Simulation summary

Li2Zn3Mo4N8 (space group P-3m1) | DFT-r2SCAN | E_f: -0.5 eV atom⁻¹